DFT results

## alpha-aluminum(III) oxide (R-3c), Rh(Al) center, charge +1, spin 1/2, about C1 symmetry, nucleus: O with 3 Al at 1.86 to 2.01 Å and 1 Rh at 1.95 Å, 1.95 Å from the atom with the most spin
HSE06 hybrid DFT results
l = 1 component of the spin population in the atom's PAW sphere: 0.043 electrons